Calculated properties

| Formula | Case | Functional | Work function [eV] |
|---|---|---|---|
| PtGaSi | thin (101)-oriented layer, about 10 Å thick (on the ordered crystal's own axes), with In for the outermost Ga | GGA-PBEsol | 4.50 |